Cd2Zn3Se5 (I-4m2), (100) surface, 4.1 Å film by PBEsol → surface energy σ 0.3 J/m^2
orthorhombic PdSe2 (Pbca), Ru at the Pd position (RuPd), 1 in every 8 substituted by HSE06 → calculated E_gap (HOMO-LUMO) 0.000 eV
trigonal ordered VW0.5Mo0.5Te4 (P3m1), Nb at the Mo position (Nb_{Mo}), 1 in every 4 substituted by r²SCAN+rVV10 → lattice constant a 3.585 Å, length of lattice vector c 27.98 Å, average bond length at the dopant site (6 nearest neighbors) 2.768 Å, volume change per atom 0.150 %
orthorhombic CuHg2AlTe4 (Pmn2_1), Sn at the Al position (SnAl), 1 in every 4 substituted by r2SCAN → lattice constant a 8.928 Å, lattice constant b 7.754 Å, length of lattice vector c 7.360 Å, average bond length at the dopant site (4 nearest neighbors) 2.911 Å, volume change per atom 2.223 %
monoclinic Hf2PtGa2 (C2/m), (001) slab, t_film = 8.6 Å by SG4 (remark: doubtful: it includes the strain energy of another functional's geometry) → surface energy σ 2.0 J/m^2
Nb3WMo6 (P21/m), (100) surface, 15.0 Å film by HSE06 → calculated VBM–CBM gap 0.0 eV
Sr2AsI, (11-20) film, about 9 Å thick (on the ordered crystal's own axes), with Sb for the outermost As by BEEF-vdW → electron affinity χ 3.1 eV
beta-HgB4O7, neutral Hg vacancy (VHg), 48 atoms per supercell by r²SCAN+rVV10 → M_tot per cell 2 μB, largest local magnetic moment (spin contribution) 0.347 μB
GaGe2Bi (I-42d), (110) surface, 10.6 Å film by PBEsol → WF 4.3 eV
Zr3PdCu2Al3 (P31m), neutral Zr-on-Cu antisite, 27-atom cell, from the pure elements by SevenNet-0 (machine-learned potential) → energy of formation 1.7 eV
MgAuSb (I-4m2), under -2% of biaxial strain in the (001) plane by TASK → electronic DOS in a window of about ±0.4 eV centered on the Fermi energy 0.075 states/eV per atom
orthorhombic TiAlIr2Co4 (Pmm2) by GAM → electronic DOS in a window of about ±0.4 eV centered on the Fermi energy 1.126 states/eV per atom, spin polarisation of the electronic states near the Fermi level -64.46 %, largest local magnetic moment (spin contribution) 1.724 μB
hexagonal ZrTa2NbN4 (P-6m2), (11-20) slab, t_film = 7.5 Å by HISS → calculated VBM–CBM gap 0.0 eV
trirutile NiTa2O6, (100) slab, t_film = 4.7 Å by PBEsol → magnetic moment 0.2 μB/atom
tetragonal Ti6Cu5Al (P4mm), neutral Al antisite on the Ti site (AlTi) (site 5 of 6), 48 atoms per supercell by r2SCAN → electronic DOS in a window of about ±0.4 eV centered on the Fermi energy 0.526 states/eV per atom
tetragonal Ni4Zn (I4/m), (110) slab, t_film = 11.7 Å by MACE-MPA-0 (machine-learned potential) → surface energy σ 2.7 J/m^2